Simulation summary

Crystal	System	Functional	Remark	Result
reaction Ru(CH2CHCHCH2)(PhEt)* + O* → Ru(PhEt)* + CH2CHCHCH2O* on Ru(0001) precovered with 5.0 O per nm²	1.59 nm² cell, PhEt: ethylbenzene	r2SCAN+rVV10//rev-vdW-DF2	the same calculation in rev-vdW-DF2 missed its lab check on clean surfaces' barriers; a pose with a barely broken bond is lower; an adsorbed state may be short-lived; the barrier may be far too high, as the path may not begin at the reactant's lowest pose; only an estimate, as no saddle converged	ΔE‡ from the separately adsorbed reactants 2.23 eV
a-InGaZnO (In:Ga:Zn = 1:4:1)	O atom (bonded to 1 Ga and 2 Zn; 3.31 Å from the defect) at an O vacancy (charge 0; the missing O was bonded to 3 Ga and 1 Zn; nearest metals Ga at 1.4 Å, Ga at 1.8 Å, Ga at 2.4 Å, Zn at 2.5 Å and Ga at 3.7 Å)	LAK on r2SCAN geometries	such values missed their lab check; a learned potential made the glass	oxygen-17 quadrupolar coupling C_Q 4.42 MHz